Computed values

| crystal | space group | case | method | remark | surface energy [J/m2] |
|---|---|---|---|---|---|
| PtPd₂Al | I4/mcm | (1 0 1) facet, 4.4 Å film | mBEEF | doubtful: it includes the strain energy of another functional's geometry | 1.6 |
| B1 UAs | - | (0 0 1) facet, 8.5 Å film | rVV10 | doubtful: it includes the strain energy of another functional's geometry | 1.1 |
| Pb2CdTe3 | Immm | (001) surface, 6.6 Å film | PET-OMat-S (machine-learned potential) | - | 0.4 |
| Sc₄Ir₂Rh | R3̄m | (0001) facet, 14.6 Å film | PET-OMat-S (machine-learned potential) | - | 1.0 |
| LaPt₂B₂C | I4/mmm | (1 0 0) facet, 9.6 Å film | LDA | doubtful: it includes the strain energy of another functional's geometry | 2.1 |
| Y₂Ga₂Se | R3̄m | (112̄0) facet, 8.2 Å film | SevenNet-0 (machine-learned potential) | - | 0.8 |
| PdAu₂Sn₄ | C2/m | (1 1 0) facet, 11.7 Å film | PBEsol | - | 0.9 |
| Mg₂YAu | Cmcm | (1 1 0) facet, 12.1 Å film | r2SCAN | - | 1.2 |